{"compound": "otherwise Cl-covered Ge(001)-2×1", "system": "reaction Br* + H* → HBr(g) (recombinative desorption) at the two atoms of one dimer (Ge-Br and Sn-H), 2.56 nm² cell", "method": "rev-vdW-DF2//r²SCAN+rVV10", "remark": "not checked against measurements", "overall reaction energy, products separated [eV]": 1.26, "ΔE_rxn (adsorbed products, before desorption) [eV]": 0.73, "energy cost of desorbing the gaseous product from the surface [eV]": 0.53}
{"compound": "NH₂NH adsorbed on the (111) surface of Rh precovered with 2.5 Me-amd per nm²", "system": "1.57 nm² cell, Me-amd: N,N'-dimethylacetamidinate", "method": "optB88-vdW//rev-vdW-DF2", "remark": "the same calculation in rev-vdW-DF2 missed its lab check on clean surfaces; the clean surface's cell may differ in width", "ΔΔE_ads vs. clean surface (positive = weaker binding) [eV]": 0.24}
{"compound": "Wulff shape of polar orthorhombic (Pca21) Hf0.5Zr0.5O2", "system": "polar axis c, with water at a chemical potential of -1.0 eV from a free molecule's energy at 0 K, built from the faces (001), (010), (011), (100), (101), (110), (111)", "method": "r²SCAN+rVV10", "remark": "not checked against measurements", "proportion of the surface exposed as (010) faces [%]": 8, "proportion of the surface exposed as (011) faces [%]": 7}
{"compound": "beta-Ga2O3", "space_group": "C2/m", "system": "Be on Ga's site next to Zr on Ga's site, charge +1, spin 1/2, on the Ga site with 4 O at a mean 1.84 Å and the Ga site with 6 O at a mean 2.00 Å, about C1 symmetry, nucleus: Ga with 6 O at 1.92 to 2.11 Å, 2.11 Å from the atom with the most spin", "method": "DD-PBE0 on HSE06 geometries", "⁶⁹Ga quadrupolar coupling constant C_Q [MHz]": 22.2, "atomic spin population (Voronoi partitioning) [electrons]": -0.006}
{"compound": "gaseous GaH2F", "system": "name: fluorodihydridogallium", "method": "G0W0@ωB97X-D3(BJ)//ωB97X-D3(BJ)", "negative of the energy of occupied level 1 relative to vacuum, counted from the highest, degenerate levels grouped [eV]": 11.9}
{"compound": "initially bare Al(111), then modified (added H: 29.0 per nm²)", "system": "recoil ejection of Al from the surface, kick along the outward normal to the Al atom, which has 6 Al-H and 1 Al-Al bonds to the surface and lies 1.93 Å below the highest atom, 0.83 nm² cell at 0 K, one trajectory after a recoil of 6.317 eV", "method": "r²SCAN molecular dynamics", "potential energy change at 8.21 fs [eV]": 0.81, "potential energy change at 17.69 fs [eV]": 1.59, "potential energy change at 27.1 fs [eV]": 2.06, "potential energy change at 37.51 fs [eV]": 2.55, "potential energy change at 48.7 fs [eV]": 3.23, "potential energy change at 65.25 fs [eV]": 3.74}
{"compound": "hexagonal La2O3", "space_group": "P-3m1", "system": "Zr on La's site next to a vacancy of O, charge +1, on the O site with 6 La at 2.73 Å, atom: O with 1 Zr at 2.23 Å, 4 La at 2.68 to 2.80 Å and 2 O at 2.78 to 2.80 Å, 2.2 Å from the defect", "method": "PBEsol ΔSCF on r²SCAN geometries", "remark": "such values missed their lab check", "O 1s BE shift referenced to the same crystallographic site in the pristine host [eV]": 0.25, "ΔE_B(O 1s) relative to the perfect-crystal O site average [eV]": -0.01}
{"compound": "a Si dangling bond (backed by two Si and one O) near the interface of HfO2 on Si(001)", "system": "0.6 Å into the Si from interface 2, the lower (001) face of Si against HfO2, total charge 0, reaction: Si• + H2O → Si-OH + H", "method": "HISS + transition-state theory with a kT/h prefactor", "remark": "one path at one site in one model; the released atom ends up bonded, not free; an end point may not be fully relaxed; more than one step, with one saddle converged; not checked against measurements", "log10(k_rev/s⁻¹) with zero-point energy correction at 125 °C": -5.3, "log10(k_rev/s⁻¹) with zero-point energy correction at 400 °C": 2.4}
{"compound": "tetragonal Mo₂N (dimolybdenum nitride)", "space_group": "I4₁/amd, No. 141", "system": "Mg-on-Mo substitution", "method": "PBEsol on r²SCAN geometries", "remark": "not checked against measurements; the host's order may not be its lowest; the perfect host can distort, which makes this less sure; may not be converged with the cell's size", "solution energy of Mg relative to bulk Mg and bulk Mo [eV]": -0.64}
{"compound": "MgZnO₂ (Pmc21) with 6.25% of the Zn sites occupied by Mo (1.3×10²¹ cm⁻³)", "system": "ordered alloy, periodic array of neutral dopants, at the undoped r2SCAN lattice, site symmetry 1, no spin-orbit coupling", "method": "TASK on r²SCAN geometries", "remark": "not checked against measurements; another form is close in energy, and other methods may prefer it", "valence-band shift ΔE_v relative to the undoped crystal, aligned at the host cores [eV]": -0.052, "spectral weight P_Km(k) of the valence band edge state [%]": 90, "Mo character of the VBM [%]": 0.2, "exchange splitting of the valence band maximum (minority minus majority spin) [eV]": 0.014}
{"compound": "GaN(0001) with three F for every four top Ga atoms", "system": "reaction Ga(Me2amd)2* + F* + H(Me2amd)(g) → Ga(Me2amd)3* + HF(g) (Me2amd = N,N'-dimethylacetamidinate) at a top Ga atom (originally bonded to 3 N and 3 F), 1.40 nm² surface cell", "method": "rev-vdW-DF2//r²SCAN+rVV10", "remark": "not checked against measurements; a state may be metastable; the polar slab has an unscreened field", "reaction energy of the ligand's uptake [eV]": 0.21}
{"compound": "a-InGaZnO (In:Ga:Zn = 2:3:1)", "system": "O atom (neighbours Ga at 1.80 Å (which has 4 O), In at 2.09 Å (5 O), In at 2.15 Å (5 O); 3.24 Å from the defect) at an O vacancy (charge +2; the missing O was bonded to 2 Ga and 1 Zn; nearest metals Ga at 1.7 Å, Ga at 2.3 Å, Zn at 2.5 Å, Ga at 3.4 Å and Zn at 3.7 Å)", "method": "LAK on r²SCAN geometries", "remark": "such values missed their lab check; a learned potential made the glass; includes a lasting rearrangement of the glass", "oxygen-17 quadrupolar coupling C_Q [MHz]": 4.85, "asymmetry parameter of the nuclear quadrupole interaction": 0.74}
{"compound": "O vacancy near the Al₂O₃-on-Si(001) interface after Cl addition to the defect", "system": "0.2 Å into amorphous Al₂O₃ from interface 1, the upper Si(001) face against Al₂O₃", "method": "HISS", "remark": "one site in one model; not checked against measurements", "detachment energy of chlorine as a free atom, with the charge state staying at 0 [eV]": 0.72, "E_bind (isolated Cl atom reference, E_F = E_VBM(Si), > 0 if bound) [eV]": 2.37, "Cl detachment energy to a free atom (electron chemical potential at Si midgap, positive if bound) [eV]": 1.67, "Cl detachment energy to a free atom (electron chemical potential at the Si conduction band bottom, positive if bound) [eV]": 0.97}
{"compound": "ferroelectric Pca2_1 Hf₀.₅Zr₀.₅O₂(001) film sandwiched between Ti-terminated TiN(111) electrodes under short-circuit conditions", "system": "8 cation planes thick, ordered alloy, rock-salt TiN strained to fit the film, single domain, polarization counted from cubic fluorite, with Sn in place of all the outermost cations at its top interface, polarized away from the top interface", "method": "PBEsol on r²SCAN+rVV10 geometries", "remark": "not checked against measurements; an interface reacted; the film became distorted at an interface; the reference film became distorted at an interface", "electron barrier shift ΔΦ_e at the upper interface (nonstoichiometric minus stoichiometric) [eV]": 1.56}
{"compound": "H₂O₂* decomposition to OOH* + H* over Ir(111) in the presence of coadsorbed ethylcyclopentadienyl (EtCp) at 1.9 nm⁻²", "system": "surface cell area 1.61 nm²", "method": "harmonic transition-state theory on RPBE//rev-vdW-DF2", "remark": "any barrier to entering the layer is left out", "base-10 logarithm of the reaction probability per incident gas molecule at 300 °C, if not blocked by the layer": -8.0}
{"compound": "Si(100)-(2×1), with one H on each dimer atom, after adding 5.1 HCl per nm²", "system": "one impact of a neutral 25 eV Ar atom, incident along the normal, aimed at a point 0.1 Å from the highest Si atom, on a line that passes 1.65 Å from Cl 1.1 Å above the top and 0.10 Å from Si at the top, slab at 0 K, at the moment of the greatest force on the projectile", "method": "PBEsol on r²SCAN geometries", "remark": "not checked against measurements; one trajectory, not a mean", "relative potential energy (reference: substrate at rest, projectile far from the surface) [eV]": 12.44}
{"compound": "HfF4(100) with one added HfF4 unit", "system": "reaction Hf(C2H5)3* + F* + Zn(C2H5)2(g) → Hf(C2H5)4* + ZnF(C2H5)(g) at the added Hf atom (originally bonded to 6 F), 1.52 nm² cell", "method": "r²SCAN+rVV10", "remark": "not checked against measurements", "reaction energy of the ligand's uptake [eV]": 1.82}
{"compound": "an extra Be atom in amorphous Ta40W35Si25", "system": "relaxed from the largest voids, mean over sites", "method": "r2SCAN", "remark": "a learned potential made the glass", "Be magnetic moment at the saddle point of the easiest hop [μ_B]": 0, "distance from Be to its nearest atom at the easiest hop's saddle [Å]": 2.19}
{"compound": "gaseous Al(NEtMe2)", "system": "name: (ethyldimethylamine)aluminium", "method": "G0W0@ωB97X-D3(BJ)//ωB97X-D3(BJ)", "remark": "not checked against measurements", "negative of the energy of occupied level 1 relative to vacuum, counted from the highest, degenerate levels grouped [eV]": 4.8, "negative of the energy of occupied level 2 relative to vacuum, counted from the highest, degenerate levels grouped [eV]": 7.7, "negative of the energy of occupied level 3 relative to vacuum, counted from the highest, degenerate levels grouped [eV]": 8.5, "negative of the energy of occupied level 4 relative to vacuum, counted from the highest, degenerate levels grouped [eV]": 11.3, "negative of the energy of occupied level 5 relative to vacuum, counted from the highest, degenerate levels grouped [eV]": 11.5, "negative of the energy of occupied level 6 relative to vacuum, counted from the highest, degenerate levels grouped [eV]": 13.1}
{"compound": "4H-silicon carbide", "space_group": "P6₃mc, No. 186", "system": "Zn-on-Si substitution, hexagonal Si site, spin moment 3 μB in charge state +1 and 2 μB in charge state 0", "method": "HISS", "remark": "the spin is unsure; such barriers missed their lab check, and real ones can be far lower", "classical h⁺ capture barrier (CCD curve crossing, q_initial = 0) [eV]": 0.00, "non-radiative hole-capture barrier by Marcus theory, starting from charge state 0 [eV]": 0.00}
{"compound": "clean TiN(100) slab", "system": "C atom (in CH3; bonded to 3 H, and to Ti of the surface) of the adsorbed product of the step InMe3 → InMe2* + Me*, at a coverage of 0.86/nm²", "method": "r²SCAN ΔSCF on r²SCAN+rVV10 geometries", "remark": "not checked against measurements; the product may have lower forms", "chemical shift ΔE_b of the C 1s core level, vacuum-referenced by adding the adsorbate-free surface's work function, relative to C bound to 3 H and In in an isolated In(CH3)3 molecule [eV]": -3.71, "initial-state part of the C 1s shift (relative to C bonded to 3 H and In in gaseous InMe3, after adding the adsorbate-free surface's work function) [eV]": -1.59, "final-state (screening) part of the C 1s shift (relative to C bonded to 3 H and In in gaseous InMe3, after adding the adsorbate-free surface's work function) [eV]": -2.12}
{"compound": "gas-phase reaction MoOCl4 + Si(CH3)(OSiH3)3 → Mo(OSi(OSiH3)3)(CH3)Cl4", "system": "second reactant: a molecular model of a methyl; surface modeled: a low-k organosilicate", "method": "PBE0-D3(BJ)//ωB97X-D3(BJ) (ωB97X-V for some structures)", "remark": "not checked against measurements; a lower saddle may exist", "activation enthalpy at 298 K relative to the separated reactants on the singlet surface [kJ/mol]": 202.0}
{"compound": "H-containing amorphous SiOCN (11 at.% H, simulated as Si₄₀O₄₀N₁₈C₁₀H₁₄)", "system": "reaction Si-O + CH3OH → Si-OCH3 + H-O of one molecule with one Si-O bond, for one representative 1.62 Å Si–O bond, attacked Si coordinated by 2 O and 2 N, leaving O by 2 Si, Si–O–Si angle 130°", "method": "r²SCAN+rVV10", "remark": "barely checked against measurements; the glass is a bond-switching model; probably about 0.2 eV too low, to judge by coupled cluster on molecules", "ΔE‡ (relative to the separated gas molecule and glass) [eV]": 2.44, "reaction barrier measured from the molecule's most stable state beside the bond [eV]": 2.68}
{"compound": "tetragonal Al₃Zr (zirconium trialuminide)", "space_group": "I4/mmm, No. 139", "system": "free-standing wire, 1.36 nm across and running along [110],, D0₂₃ structure, repeat unit Al₃₆Zr₁₂ (48 atoms), 300 K, transport along the nanowire axis, sphere-projected per atom", "method": "r2SCAN", "remark": "magnetic here, unlike the bulk, perhaps spuriously; functionals differ widely on its moments; its moments gain little, and may vanish with more k-points", "fraction of the ballistic conductance carried by undercoordinated atoms [%]": 67.0}
{"compound": "addition reaction OsO₄ + CH₃OH → OsO₃(CH₃O)(OH) in the gas phase", "method": "transition-state theory with Eckart tunneling on ωB97M-V//ωB97X-D3(BJ)", "remark": "not checked against measurements; may be far slower at low pressure", "log10 of the per-collision reaction probability at 100 °C in the high-pressure limit": -18.4, "log10 of the per-collision reaction probability at 200 °C in the high-pressure limit": -15.5, "log10 of the per-collision reaction probability at 300 °C in the high-pressure limit": -13.6, "log10 of the per-collision reaction probability at 400 °C in the high-pressure limit": -12.2}
{"compound": "InGaZnO₄ with an amorphous structure", "system": "Zn atom (bonded to 4 O; 2.73 Å from the defect) at an O vacancy holding one H (charge -1; as H on metal; the missing O was bonded to 3 In and 1 Zn; nearest metals In at 1.7 Å, Zn at 1.7 Å, In at 2.1 Å, In at 2.5 Å and Ga at 3.6 Å)", "method": "r2SCAN", "remark": "such values missed their lab check; a learned potential made the glass; it may ionize in a larger cell; metals trap two of the electrons, and in HSE06 such forms are almost never as stable as charge +1", "⁶⁷Zn quadrupolar coupling constant C_Q [MHz]": 18.3, "asymmetry parameter of the nuclear quadrupole interaction": 0.37}
{"compound": "HI on the Al/Sc-terminated (111) surface of Al₃Sc at an initial I coverage of 6.0 atoms nm⁻²", "system": "surface cell area 1.16 nm²", "method": "RPBE//rev-vdW-DF2", "remark": "the same calculation in rev-vdW-DF2 missed its lab check on clean surfaces; it binds differently on the clean surface", "ΔΔE_ads vs. clean surface (positive = weaker binding) [eV]": 0.14}
{"compound": "one additional F atom incorporated in an amorphous W₂C matrix", "system": "averaged over structural models", "method": "r²SCAN on a learned potential's geometries", "remark": "a learned potential made the glass; too high, as those sites weren't relaxed in DFT", "median relative energy of the remaining sites above the ground-state site [eV]": 2.88}
{"compound": "gas-phase formation of TaBrI₄ and HBr from TaBr₂I₃ and HI by protonolysis", "method": "CCSD(T)//ωB97X-D3(BJ)", "remark": "the same calculation in ωB97M-V missed its lab check on transition metals' reaction enthalpies", "molar reaction enthalpy Δ_rH at T = 298 K [kJ/mol]": 10.5}
{"compound": "R-3c α-Ga₂O₃ with 1.56% Al_Ga (Al concentration 6.5×10²⁰ cm⁻³)", "system": "neutral dopants arranged periodically, fixed undoped r2SCAN cell, without spin-orbit interaction", "method": "TASK on r²SCAN geometries", "remark": "the same calculation in HSE06 missed its lab check", "calculated doping-induced change in the separation of the host-like conduction and valence band edges [eV]": 0.017}
{"compound": "vapor-phase ligand metathesis of Al(CH₃)₂Cl with SiH(CH₃)₃ giving AlH(CH₃)Cl and Si(CH₃)₄", "method": "ωB97M-V//ωB97X-D3(BJ)", "transmission coefficient κ (Eckart tunneling, highest TS, 100 °C)": 1, "transmission coefficient κ (Eckart tunneling, highest TS, 200 °C)": 1, "transmission coefficient κ (Eckart tunneling, highest TS, 300 °C)": 1, "transmission coefficient κ (Eckart tunneling, highest TS, 400 °C)": 1}
{"compound": "a-InGaZnO (In:Ga:Zn = 2:1:3)", "system": "O atom (bonded to 1 In, 1 Ga and 2 Zn; to 1 In, 1 Ga and 3 Zn without the defect; 3.08 Å from the defect) at interstitial H (charge -1; as a hydroxyl; nearest metals Zn at 2.5 Å, In at 2.7 Å, Zn at 2.7 Å, Zn at 2.8 Å and In at 3.1 Å)", "method": "r2SCAN", "remark": "such values missed their lab check; a learned potential made the glass; metals trap two of the electrons, and in HSE06 such forms are almost never as stable as charge +1; includes a lasting rearrangement of the glass", "oxygen-17 quadrupolar coupling C_Q [MHz]": 2.37, "asymmetry parameter of the nuclear quadrupole interaction": 0.45}